formula; space group; system; method; remark; result
HfO₂ (polar orthorhombic, No. 29) doped with Ca and Nb on 3.12% and 6.25% of the cation sites respectively; -; zero stress, single Hf₂₉Nb₂CaO₆₄ SQS, homogeneous polarization switching via the tetragonal phase; r2SCAN+rVV10; not checked against measurements; "switching barrier 70.9 meV per formula unit; energy of the reversed state relative to the start, with the dopants left in place -3.9 meV per formula unit; spontaneous polarization (half the charge switched along c) 54.3 μC/cm²"
4H-SiC; P63mc; C on Si's site next to P on Si's site, 4H polytype, charge 0, spin 1/2, on the quasi-cubic site of Si and the quasi-cubic site of Si, about C1 symmetry, nucleus: Si with 4 C at 1.88 to 1.90 Å, 2.67 Å from the atom with the most spin; r2SCAN on HSE06 geometries; this charge is never the stable one; net spin on the atom (in its Voronoi cell) 0.032 electrons
wurtzite gallium(III) nitride; P6₃mc, hexagonal; beryllium on the gallium site next to fluorine on the nitrogen site, minimum-energy configuration at every charge state; DD-r2SCAN; not checked against measurements; "relaxation volume (charge -1, Fermi level at the valence band top) -2.0 Å³; relaxation volume (charge -1, Fermi level at the conduction band bottom) -8.0 Å³; slope of the formation energy with tensile biaxial strain in the (001) plane (charge -1, Fermi level at the valence band top) 62 meV/%; slope of the formation energy with tensile strain under uniaxial stress along [100] (charge -1, Fermi level at the valence band top, minimum over orientations) -48 meV/%; slope of the formation energy with tensile strain under uniaxial stress along [100] (charge -1, Fermi level at the valence band top, maximum over orientations) 158 meV/%"
zirconium orthosilicate; I4₁/amd, tetragonal; phosphorus on the silicon site next to yttrium on the zirconium site, minimum-energy configuration at every charge state; HSEsol; "the supercell may bias an open shell's anisotropy; not checked against measurements"; "lowest principal value of the elastic dipole (positive if it expands the crystal) (charge +1, Fermi level at the valence band top) 5.6 eV; middle principal value of the elastic dipole (positive if it expands the crystal) (charge +1, Fermi level at the valence band top) 9.9 eV; highest principal value of the elastic dipole (positive if it expands the crystal) (charge +1, Fermi level at the valence band top) 12.0 eV"
diamond-cubic germanium; -; substitutional gallium dopant next to a vacancy, at the measured lattice, charge -1, atom: Ge with 1 Ga at 2.42 Å and 3 Ge at 2.44 to 2.47 Å, 2.4 Å from the defect; PBEsol ΔSCF on r2SCAN geometries; "such values missed their lab check; the ground state's spin is unsure; one k-point can split like atoms by about 0.3 eV"; core-level Ge 2p binding-energy shift (relative to the perfect crystal) -0.41 eV
Pca2₁ ZrO₂ with 6.25% Ho on cation sites, compensated by vacancies on 1.56% of O sites; -; zero stress, single Zr₃₀Ho₂O₆₃ SQS, homogeneous polarization switching via the tetragonal phase; r2SCAN+rVV10; "this method missed its lab check; real films switch at far lower fields"; "intrinsic coercive field from the path's steepest slope (forward) 7.6 MV/cm; intrinsic coercive field from the path's steepest slope (backward) 5.7 MV/cm"
cluster of 2 Mn atoms on Ta(110); -; most stable flat-lying geometry; r2SCAN+rVV10; -; "shortest Mn-Mn distance within the cluster 2.99 Å; shortest distance to a surface Ta atom 2.63 Å; net Bader charge on the cluster -0.08 e; net Hirshfeld spin moment on the cluster 8.4 μB; adhesion energy against the free cluster frozen in this shape (positive if bound) 6.59 eV"
cubic yttrium(III) oxide; -; hafnium on the yttrium site, charge 0, spin 1/2, on the Y site with 6 O at a mean 2.28 Å, about C1 symmetry, nucleus: Hf with 6 O at 2.06 to 2.14 Å, part of the defect, 3.5 Å from the atom with the most spin; PBEsol on HSE06 geometries; "hardly checked against measurements for such a metal; the isotropic part lacks core polarization"; "isotropic ¹⁷⁷Hf hyperfine coupling a 28.8 MHz; axial ¹⁷⁷Hf hyperfine coupling b (A∥ = a + 2b) 0.16 MHz"
monoclinic hafnium dioxide; -; lutetium on the hafnium site next to scandium on the hafnium site, charge -1, spin 1/2, about C1 symmetry, nucleus: Hf with 7 O at 2.03 to 2.27 Å, 3.87 Å from the atom with the most spin; DD-PBE0 on HSE06 geometries; this charge is never the stable one; net spin on the atom (in its Voronoi cell) 0.000 electrons
reaction Ru(hfac)2(CO)2* + H* → Ru(hfac)(CO)2* + Hhfac* on Ru(0001) precovered with 5.0 H per nm²; -; 1.59 nm² cell, Hhfac: hexafluoroacetylacetone (enol), hfac: hexafluoroacetylacetonate; rev-vdW-DF2; "this method missed its lab check on clean surfaces' barriers; the layer rearranges into a higher form than its reference, and a lower one may exist; the search may have missed a lower arrangement of the layer; DFT didn't follow the whole path"; activation barrier from the separately adsorbed reactants 1.03 eV
GaSb; F-43m; B on Ga's site at the Sb core of the 90° Shockley partial, Burgers vector 1/6⟨112⟩, line along ⟨110⟩, glide plane (111), core structure: glide set, with the double-period reconstruction, one defect per 17.3 Å of line; HSE06 on r2SCAN geometries; "not checked against measurements; an electronic state is unsure"; "most stable charge state (at the core, Fermi level at mid-gap) 0.00 e; most stable charge state (in the bulk, Fermi level at mid-gap) 0.00 e; transition level above the bulk valence band (0/-2, at the core) 0.45 eV"
tetragonal (P42/nmc) Hf0.5Zr0.5O2 with La on 6.25% of the cation sites, compensating vacancies on 1.56% of the O sites and uncompensated vacancies on 1.56% of the O sites; -; stress-free, one quasi-random Hf15Zr15La2O62 cell; r2SCAN+rVV10; the tetragonal cell is distorted, and is tetragonal only on average; "mean bond length of La 2.423 Å; mean bond length of Hf 2.123 Å"